| Formula | Space group | System | Method | Remark | Highest optical phonon frequency at Γ [cm⁻¹] |
|---|---|---|---|---|---|
| PbSnSeTe | R-3m | - | rev-vdW-DF2 | without LO-TO splitting | 140 |
| Ni2AuCd | P4/mmm | uniaxially strained by +0.5% along [100] | BEEF-vdW | without LO-TO splitting | 206 |
| ordered Bi2Se0.5Te2.5 | C2/m | - | PBEsol | without LO-TO splitting | 139 |
| ordered Ga0.75Al0.25P0.5As0.5 | P3m1 | uniaxially strained by +1.6% along [1-100] | PBEsol | without LO-TO splitting | 414 |